DFT results

## 4H-SiC, chlorine–magnesium defect pair (Cl_C–Mg_Si), 4H polytype, charge 0, spin 1/2, on the hexagonal site of C and the quasi-cubic site of Si, about C1 symmetry, nucleus: Cl with 3 Si at 2.21 to 2.47 Å and 1 Mg at 2.32 Å, part of the defect, 2.47 Å from the atom with the most spin
PBEsol on HSE06 geometries results
remark: the sign means little, as η is near 1
quadrupole coupling eQVzz/h of ³⁵Cl: 17.8 MHz

## monoclinic ZrO2 (space group P21/c), Cl on O's site next to N on O's site, charge -1, spin 1/2, on the O site with 4 Zr at a mean 2.21 Å and the O site with 3 Zr at a mean 2.09 Å, about C1 symmetry, nucleus: Cl with 3 Zr at 2.42 to 2.63 Å, 2 O at 2.63 to 2.69 Å and 1 N at 2.70 Å, part of the defect, 2.42 Å from the atom with the most spin
HSE06 hybrid DFT results
quadrupole coupling eQVzz/h of ³⁵Cl: 10.7 MHz
field-gradient asymmetry η: 0.75
net spin on the atom (in its Voronoi cell): 0.015 electrons
net p spin on the atom (in its PAW sphere): -0.003 electrons
net d spin on the atom (in its PAW sphere): 0.004 electrons

## beta-Ga2O3 (space group C2/m), Cl on O's site next to Zn on Ga's site, charge +1, spin 1/2, on the Ga site with 4 O at a mean 1.84 Å and the O site with 3 Ga at a mean 1.91 Å, about C1 symmetry, nucleus: Cl with 1 Zn at 2.31 Å and 2 Ga at 2.35 to 2.37 Å, part of the defect, 3.18 Å from the atom with the most spin
PBEsol on HSE06 geometries results
quadrupole coupling eQVzz/h of ³⁵Cl: 13.9 MHz
net spin on the atom (in its Voronoi cell): 0.005 electrons